formula & symmetry & case & theory & remark & ionization potential [eV] \\
\hline
CuCr2O4 & I41/amd & (110) surface, ending in half a plane of Cu over 2 O, from the bulk band edges & HSE06 & - & 6.6 \\
GaGeAsS & P3m1 & (0001) surface, ending in S over Ga, from the bulk band edges & r²SCAN+rVV10 & - & 5.0 \\
BaO$_3$(010) surface & Aea2 & O termination above BaO, from the bulk band edges & HSE06 & - & 5.7 \\
BiSb$_3$S$_6$(10$\bar{1}$) surface & P2$_1$/m & S termination above Sb and S, from the bulk band edges & r²SCAN+rVV10 & - & 5.6 \\
half-Heusler TiIrSb(110) surface & - & TiIrSb termination above TiIrSb, from the bulk band edges & r2SCAN & - & 4.5 \\
GeSe$_2$(010) surface & Fdd2 & Se termination above Se and Ge, from the bulk band edges & r²SCAN+rVV10 & - & 6.0 \\
Rb$_2$CrO$_4$(100) surface & Pnma & Rb termination above 2 O, O, Cr and O, from the bulk band edges & HSE06 & - & 7.2 \\
InGaAlSb$_3$(001) surface & Imm2 & Sb termination above Ga, Sb and Al, from the bulk band edges & HSE06 & - & 5.4 \\
melilite-type Pr$_2$Be$_2$GeO$_7$(101) surface & - & Pr termination above 2 O, from the bulk band edges & HSE06 & 4f levels left out & 6.9 \\
Ba$_2$Ca(BO$_3$)$_2$(001) surface & C2/m & Ba termination above 2 O, from the bulk band edges & r2SCAN & - & 4.3 \\
Ho$_2$ZnS$_4$(110) surface & Pnma & 2 S termination above ZnS$_2$, from the bulk band edges & r2SCAN & 4f levels left out & 6.7 \\
Zr3GeO8 & I-42m & (001) surface, ending in 2 O over 2 Zr, from the bulk band edges & HSE06 & - & 8.8 \\
O3-type KCrO$_2$(10$\bar{1}$1) surface & - & half a plane of K termination above O, from the bulk band edges & HSE06 & The ionisation energy lies outside the usual range, so it may be wrong & 2.5 \\
Sr$_3$Sn$_2$O$_7$(001) surface & Cmcm & half a plane of O termination above Sr$_3$Sn$_2$O$_3$, from the bulk band edges & r2SCAN & - & 6.7 \\
NiPtF$_6$(0001) surface & R$\bar{3}$ & half a plane of Ni termination above 3 F, from the bulk band edges & r²SCAN+U & - & 10.0 \\
Bi$_2$InCrO$_6$(10$\bar{1}$) surface & P2$_1$/c & 2 O termination above O, Bi$_2$InCr, O, 2 O and O, from the bulk band edges & r²SCAN+U & - & 5.0 \\
ordered In$_{1.75}$Ga$_{0.25}$O$_3$(110) surface & C2/c & InO$_2$ termination above In$_2$O$_2$, from the bulk band edges & HSE06 & - & 6.9 \\
Ba2VO4 & I4/mmm & (001) surface, ending in BaO over VO2, from the bulk band edges & r²SCAN+U & - & 1.9 \\
MgSe2O5 & Pbcn & (010) surface, ending in Mg over 3 O, 2 Se, 2 O, 2 O, 2 Se, 3 O, Mg and Mg, from the bulk band edges & HSE06 & - & 7.4 \\
Ba$_3$MgTa$_2$O$_9$(10$\bar{1}$0) surface & P$\bar{3}$m1 & half a plane of BaMgO termination above 2 O, from the bulk band edges & r2SCAN & - & 4.9 \\
CoPO$_3$F·3H$_2$O(11$\bar{1}$) surface & P$\bar{1}$ & 2 H termination above half a plane of O, half a plane of O and PO$_2$FH$_2$, from the bulk band edges & r²SCAN+U+rVV10 & - & 6.0 \\
ordered Mg$_{0.5}$Hg$_{0.5}$S(31$\bar{3}$) surface & Cm & MgHgS$_2$ termination above MgHgS$_2$, from the bulk band edges & r2SCAN & - & 6.1 \\
CuSb$_6$O$_8$(SO$_4$)$_2$(001) surface & P$\bar{1}$ & O termination above O and S, from the bulk band edges & r²SCAN+rVV10 & - & 7.2 \\
AgAlTeSe(11$\bar{1}$) surface & Cc & Se termination above Al, from the bulk band edges & r²SCAN+rVV10 & - & 5.7 \\